Simulation summary

At the PET-OMat-S (machine-learned potential) level, Al2BP3 (I-4m2) (+1% uniaxial strain along [100]) shows an energy relative to the unstrained cell of 0.780 meV/atom and a uniaxial stress, positive in tension of 1.469 GPa.
According to PBEsol+D3, trigonal Al1 Ca1 H1 Si1 (P3m1) (-1% biaxial strain in the (0001) plane) has an energy relative to the unstrained cell of 1.986 meV/atom and a mean in-plane stress, positive in tension of -1.880 GPa.
According to rSCAN, aluminum antimonide (+3% uniaxial strain along [110]) has an energy relative to the unstrained cell of 6.689 meV/atom and a uniaxial stress, positive in tension of 2.391 GPa.
At the r2SCAN meta-GGA level, cubic sodium selenoantimonate (+1% biaxial strain in the (001) plane) shows an energy relative to the unstrained cell of 0.856 meV/atom and a mean in-plane stress, positive in tension of 0.416 GPa.
According to PBEsol+D3, tetragonal rutile tin dioxide (-3% biaxial strain in the (001) plane) has an energy relative to the unstrained cell of 19.65 meV/atom and a mean in-plane stress, positive in tension of -8.767 GPa.
According to r2SCAN meta-GGA, hexagonal Au1 Ge1 La1 (P63mc) (-1.5% biaxial strain in the (0001) plane) has an energy relative to the unstrained cell of 5.123 meV/atom and a mean in-plane stress, positive in tension of -2.348 GPa.
According to GFN1-xTB (tight binding), zinc-blende GaAs (F-43m) (-2% biaxial strain in the (001) plane) has an energy relative to the unstrained cell of 5.243 meV/atom and a mean in-plane stress, positive in tension of -1.802 GPa.
At the MACE-MPA-0 (machine-learned potential) level, rock-salt strontium sulfide (Fm-3m) (+1% uniaxial strain along [001], other dimensions held) shows an energy relative to the unstrained cell of 0.894 meV/atom and a uniaxial stress, positive in tension of 1.000 GPa.
At the TPSS level, cubic sodium hexafluoroantimonate (Fm-3m) (+3% uniaxial strain along [111]) shows an energy relative to the unstrained cell of 0.317 meV/atom and a uniaxial stress, positive in tension of 0.394 GPa.
According to Stillinger-Weber (force field), wurtzite ZnS (P63mc) (+1.5% biaxial strain in the (0001) plane) has an energy relative to the unstrained cell of 2.545 meV/atom and a mean in-plane stress, positive in tension of 1.373 GPa.
According to GFN1-xTB (tight binding), zinc-blende beryllium telluride (+1.5% biaxial strain in the (001) plane) has an energy relative to the unstrained cell of 4.467 meV/atom and a mean in-plane stress, positive in tension of 2.185 GPa.
According to BLYP, ScInGaN3 (P3m1) (+2.25% biaxial strain in the (0001) plane) has an energy relative to the unstrained cell of 14.02 meV/atom and a mean in-plane stress, positive in tension of 7.892 GPa.